When gaseous PtBr is calculated with PBE0-D3(BJ) (remark: spin-orbit coupling is treated only roughly), the d(Pt-Br), centre to ligand is 2.266 Å, the IAO charge on the central Pt is 0.21 e and the Bader charge of the central Pt atom is 0.19 e.